crystal  space group  functional  remark  result
Nb₄VN₅  C2/m  DFT-PBE  not the ground state  near-Fermi-level density of states (DOS, window half-width ≈ 0.2 eV) 0.516 states/eV per atom; degree of spin polarisation around EF 5.26 %; highest spin magnetic moment among all atomic sites 0.268 μB
CdZn2P2  P-42m  SevenNet-0 (machine-learned potential)  -  atomic volume 21 Å3/atom
Zn2HfPbO6  R3  DFT-PBEsol  -  computed electronic band gap 1.5 eV
KLaTi₂O₆  P4/mmm  optB88-vdW  -  relative energy E_rel (reference: Amm2 ordering) 20.04 meV/atom